DFT results

Calculations on SnGeSe₂ [C2] with DFT-PBEsol (remark: doubtful: it includes the strain energy of another functional's geometry) yield an energy of formation of -0.36 eV per atom.

Calculations on CI₄ [C2/c] (external pressure of 8 GPa) with HSE06+D3 yield a lattice constant a of 11.18 Å, a lattice constant b of 5.199 Å, a lattice constant c of 10.25 Å, a density of 6.477 g/cm³, a mean distance to the nearest neighbour of 2.127 Å and a mean distance from the I site to its first shell of neighbours of 2.128 Å. As measured, CI4 (phase not stated) at ambient pressure has a density of 4.34 g/cm³.

With MVS, we obtain for PF₃ [P6₃] (external pressure of 1 GPa) a calculated smallest direct gap of 6.765 eV.

With DFT-PBEsol, we obtain for RuNiPt₆ [I4/mmm] an energy of formation of 0.00 eV per atom.

With hybrid DFT (HSE06), we obtain for HgBe₇S₅Se₃ [P3m1] a calculated band gap of 2.07 eV.

With DFT (LDA), we obtain for AgCu₃Zn₄ [P4/mmm] (+0.75% uniaxial deformation along [001]) a volume of 12.5 Å³ per atom.

Calculations on NbFeAs [P6̄2m] with hybrid DFT (HSE06) (remark: not the ground state; doubtful: it relaxed to a cell whose proportions differ from the given one's by over 8%) yield an energy of formation of -0.40 eV per atom.

Calculations on C₂₄H₁₅AsF₆O₈S₈ [P1̄] with HSE06+D3(BJ) yield a calculated band gap of 0.27 eV.

Calculations on Co₃PdSe₄S₄ [C2/m] with hybrid DFT (HSE06) yield a calculated band gap of 0.00 eV.

With PET-OMat-S (machine-learned potential), we obtain for Pt₅CuAl₄ [P4/mmm] an elastic constant C44 of 70.60 GPa and a Poisson's ratio (Hill average) of 0.398.

With HSE12, we obtain for Lu₆O₃N₂ [C2/m] (+1.5% biaxial strain parallel to (100), zero out-of-plane strain) a density of states within about 0.4 eV of the Fermi level of 0.278 states/eV per atom.

With hybrid DFT (HSE06), we obtain for WCu [Pmma] (lattice fixed to that of WIr) a calculated band gap of 0.00 eV.